crystal  symmetry  system  experiment  theory  theoretical band gap [eV]
CdBa2Sb2  Cmc21  -  -  HSE06  1.1
Ca2AlGaNb2O10  C2  -  -  PBEsol  3.2
Mo2N  R-3m  P = 2 GPa  Mo2N (phase not stated) at ambient pressure: band gap 0 eV (a metal, no gap)  HISS  0.0
ZnGeO3  C2/c  -  -  GW (G0W0@r2SCAN)  4.4
ordered Si0.125Ge0.875  P3m1  -  -  PBEsol  0.0
GaAlSc  I4/mmm  -  -  HSE06  0.0
InNi2Si2  I4/mmm  -  -  SCAN  0.0
Cd2HgSnS4  Pmm2  on the lattice of Cd2HgZnS4  -  r2SCAN0+SOC  2.0
MgBa3O  Pm-3m  -1% equibiaxial strain in (001)  -  HSE06  0.0
YLaRbKTe3S  Pm  -  -  evGW@r2SCAN  3.0
Mo4W2TaAg  P4/mmm  -  -  LDA  0.0
Cs2RbKCl3F  Pm  -  -  PBEsol+D3(BJ)  5.1
Ga4P3As  P3m1  +1% biaxial strain in the (11-20) plane, other dimensions held  GaP0.75As0.25 (alloy, F-43m): band gap 2.12 eV (300 K, indirect, single-crystal epitaxial film, optical measurement)  HSE06  1.8
ScPtAs  F-43m  -  -  LDA  0.0
Nb2ScK3O8  P-3m1  at the lattice parameters of K3LuNb2O8  -  HSE06  5.6
MnTl2Cl5Br  I4mm  -  -  r2SCAN  0.9